compound & space group & method & result \\
\hline
TiFe6Sn6 & P6/mmm, hexagonal & DFT (r2SCAN) & average Bader charge of Ti 1.19 e; average Bader charge of Fe 0.03 e; average Bader charge of Sn -0.22 e \\
Sc2Ir & Fd-3m, cubic & DFT (r2SCAN) & average Bader charge of Sc 1.36 e; average Bader charge of Ir -2.52 e \\
Rb3BiSe3 & P213, cubic & r2SCAN+rVV10 & average Bader charge of Rb 0.79 e; average Bader charge of Bi 0.85 e; average Bader charge of Se -1.08 e \\
KNa2AcBr6 & R3 & r2SCAN+rVV10 & average Bader charge of K 0.85 e; average Bader charge of Na 0.88 e; average Bader charge of Ac 2.18 e; average Bader charge of Br -0.80 e \\